At the r2SCAN meta-GGA level, an O atom (bonded to 3 In and 1 Ga; 3.06 Å from the defect) at an O vacancy (charge 0; the missing O was bonded to 3 In and 1 Ga; nearest metals Ga at 1.4 Å, In at 1.8 Å, In at 2.3 Å, In at 2.9 Å and Ga at 3.7 Å) in amorphous In-Ga-Zn oxide (In:Ga:Zn = 3:2:1) (remark: not checked against measurements; a learned potential made the glass; the structure isn't a minimum in HSE06; with the core hole its sign may differ) shows an initial-state O 1s core-level shift (CLS) from the mean O binding energy in the defect-free film of -0.41 eV and a change in the atom's initial-state O 1s binding energy on introducing the defect of -0.17 eV.